First-principles data

According to TASK, a V_O centre in the near-interface region of Al2O3 on cation-terminated In0.5Ga0.5As(001) (5.8 Å into the amorphous Al2O3 from interface 2, the lower cation-terminated (001) face of In0.5Ga0.5As against Al2O3, at a site bonded to 3 Al) (remark: one site in one model; a metastable level in HSE06; a nearby site is lower; a lower state of another sort isn't counted; not converged with the cell's size; a lower structure may be missing; the same calculation in HSE06 missed its lab check) has a Fermi level position above the In0.5Ga0.5As VBM where the stable charge state changes between +2 and +1 of 0.23 eV.